First-principles data

crystal & case & method & remark & result \\
\hline
Si-C bond breaking by acid hydrolysis (H$_{3}$O⁺, aqueous) in the Si(OSiH$_{3}$)$_{2}$(OH)-CH$_{3}$ cluster model of a low-dielectric-constant organosilicate & reactants plus 3 explicit H2O, etchant conc. 1 M, dissociative mechanism & ωB97M-V/C-PCM//B3LYP-D4 & this method missed its lab check; probably too high, as the hydronium must stay beside the bond & activation free energy at 25 °C (largest rise from the reactants or any earlier minimum) 193.2 kJ/mol; log10 of the reaction rate per bond in 1/s from the Eyring equation at 25 °C with 1 M etchant -21.1 \\
aqueous cleavage of the Ge-O bond of GeH(GeH3)2-OH (a cluster model of germanium) by HF with H3O⁺ & with 3 extra water molecules treated explicitly, 1 mol L⁻¹ preassembled etchant, via an associative pathway & LC-ωPBE-D3(BJ)/SMD//B3LYP-D4 & this method missed its lab check; rough, as its top isn't a saddle & activation free energy at 25 °C (largest rise from the reactants or any earlier minimum) 13.6 kJ/mol; log10 of the pseudo-first-order Eyring rate constant per bond in s⁻¹ at 25 °C and 1 mol/L preassociated etchant 10.4 \\
aqueous cleavage of the Si-Si bond of SiF-Si under the dimer of a nine-atom cage cut from Si(100) and capped with H (a cluster model of silicon) by HF & 3 extra explicit H2O, [etchant] = 1 M, associative alternative to the lowest pathway found & r²SCAN-D4/SMD//B3LYP-D4 & this method missed its lab check; the vibrations don't confirm a saddle & activation free energy at 25 °C (largest rise from the reactants or any earlier minimum) 83.7 kJ/mol \\
aqueous oxidation of the Si-Si bond of SiH3-SiH3 (a cluster model of silicon) by H2O2 with NH3 & 3 further explicit waters, etchant at 1 mol/L, its parts already together, an alternative to the lowest path found, multistep oxidation & ωB97M-V/SMD//B3LYP-D4 & this method missed its lab check & activation free energy at 25 °C (largest rise from the reactants or any earlier minimum) 89.7 kJ/mol \\